DFT results

When LaPtSb (space group P63mc) is calculated with r²SCAN+rVV10, the bulk modulus B0 is 97 GPa.
We ran r²SCAN+rVV10 on wurtzite InSb (space group P6_3mc) and found that its bulk modulus B0 is 46 GPa. In experiments on InSb (zincblende, F-43m), the bulk modulus is 47 GPa.
When cubic CuV4S8 (space group F-43m) is calculated with r2SCAN, the bulk modulus B0 is 78 GPa.
We ran r²SCAN+U on triclinic AgNi(O2)2 (space group P-1) and found that its bulk modulus B0 is 130 GPa.
We ran r²SCAN+rVV10 on orthorhombic AgInTe2 (space group Pna2_1) and found that its bulk modulus B0 is 44 GPa. In the lab, AgInTe2 (chalcopyrite, I-42d) shows a bulk modulus of 29.6 GPa.
We ran r2SCAN on tetragonal Ti2FeB2 (space group P4/mbm) and found that its bulk modulus B0 is 223 GPa.
We ran r2SCAN on tetragonal Sc2FeAl4Si2 (space group I4/mmm) and found that its bulk modulus B0 is 103 GPa.
When LaAu6Si2 (space group P4/mmm) is calculated with r2SCAN, the bulk modulus B0 is 121 GPa.
When cubic Sc2PtZn (space group Fm-3m) is calculated with r2SCAN, the bulk modulus B0 is 117 GPa.
When triclinic Pd2Pt2Cu5 (space group P-1) is calculated with r2SCAN, the bulk modulus B0 is 189 GPa.
When tetragonal Mg2ZnAsN (space group P4/mmm) is calculated with r2SCAN, the bulk modulus B0 is 102 GPa.
We ran r2SCAN on tetragonal Al2AsP (space group P-4m2) and found that its bulk modulus B0 is 83 GPa.
We ran r2SCAN on monoclinic Sb4O5Br2 (space group P2_1/c) and found that its bulk modulus B0 is 32 GPa.
We ran r2SCAN on rhombohedral Sr6Ca7 (space group R-3m) and found that its bulk modulus B0 is 15 GPa.
When HfAuGa (space group P-6m2) is calculated with r2SCAN, the bulk modulus B0 is 146 GPa.
When monoclinic Ca6ON2F3 (space group C2/m) is calculated with r2SCAN, the bulk modulus B0 is 70 GPa.
When hexagonal La6GaSn2 (space group P-62m) is calculated with r2SCAN, the bulk modulus B0 is 45 GPa.
When monoclinic SrZrSi2O7 (space group P2_1/c) is calculated with r2SCAN, the bulk modulus B0 is 108 GPa.
We ran r²SCAN+rVV10 on monoclinic TlSbSe2 (space group P2_1/m) and found that its bulk modulus B0 is 32 GPa.
We ran r2SCAN on hexagonal CaPt2Si (space group P6_222) and found that its bulk modulus B0 is 132 GPa.
When BeP2O6 (space group P21/c) is calculated with r2SCAN, the bulk modulus B0 is 50 GPa.
We ran r2SCAN on diamond cubic Si and found that its bulk modulus B0 is 97 GPa. In the lab, it shows a bulk modulus of 99.2 GPa.
We ran r²SCAN+rVV10 on triclinic La2SiO4I2 (space group P-1) and found that its bulk modulus B0 is 30 GPa.
When triclinic C30H22N8O2 (space group P-1) is calculated with r²SCAN+rVV10, the bulk modulus B0 is 14 GPa.